{"formula": "L12 Ir3Ti", "sg": "Pm-3m, No. 221", "case": "vanadium atom occupying a titanium lattice site, substitution level 1/8", "xc": "r²SCAN+D3(BJ)+SOC", "electronic density of states near the Fermi level (within about 0.4 eV) [states/eV per atom]": 0.639}
{"formula": "tetragonal Cu8Si", "sg": "I4/mmm, No. 139", "xc": "PET-OMat-S (machine-learned potential)", "remark": "without LO-TO splitting", "highest-frequency Γ mode without LO–TO splitting [cm⁻¹]": 259}
{"formula": "trigonal AlCu4", "sg": "P-3m1, No. 164", "case": "(10-11) facet, 9.0 Å thin film", "xc": "r²SCAN", "electronic density of states near the Fermi level (within about 0.2 eV) [states/eV per atom]": 0.367}
{"formula": "trigonal CdS2Te2Zn3", "sg": "P3m1, No. 156", "case": "(11-20) facet, 4.1 Å thin film", "xc": "LDA", "electron affinity (EA) [eV]": 3.40}
{"formula": "CoS2", "sg": "Pa-3", "xc": "SevenNet-0 (machine-learned potential)", "ΔEf [eV atom⁻¹]": -0.35, "experimental value": "formation enthalpy -140.2 kJ/mol (298 K)"}
{"formula": "tetragonal AuGeZr4", "sg": "P4/mcc, No. 124", "case": "(101) facet, 8.4 Å thin film", "xc": "PBEsol", "electronic density of states near the Fermi level (within about 0.2 eV) [states/eV per atom]": 1.066}
{"formula": "monoclinic Al8CuMoTa", "sg": "Cm, No. 8", "case": "neutral molybdenum-on-aluminum antisite (Mo(Al)) (next to 7 Al, 3 Cu and 2 Mo), 33-atom supercell, elemental reference states", "xc": "optB88-vdW", "remark": "doubtful: it includes the strain energy of another functional's geometry", "formation energy [eV]": 0.95}
{"formula": "Co3Zn", "sg": "P4/mmm", "case": "(110) surface, 8.9 Å film", "xc": "HSE06", "remark": "doubtful: the cells may be in different spin or electronic states, so their differences needn't come from the stated change", "electronic density of states near the Fermi level (within about 0.2 eV) [states/eV per atom]": 0.293, "spin polarisation near the Fermi level [%]": -8.32, "maximum atom-resolved spin moment [μ_B]": 2.235}
{"formula": "α-K3NiO2", "xc": "r²SCAN+rVV10", "maximum atom-resolved spin moment [μ_B]": 0.845}
{"formula": "monoclinic Au6CrPd2", "sg": "C2/m, No. 12", "case": "(001) facet, 6.1 Å thin film", "xc": "r²SCAN", "remark": "not the ground state", "workfunction [eV]": 5.11}
{"formula": "RuNiSi", "sg": "Pnma", "xc": "r²SCAN", "Debye temperature (elastic) [K]": 502.1}
{"formula": "trigonal Au2Pt", "sg": "P-3m1, No. 164", "case": "(10-10) facet, 12.2 Å thin film", "xc": "TM", "calculated band gap Eg [eV]": 0.00}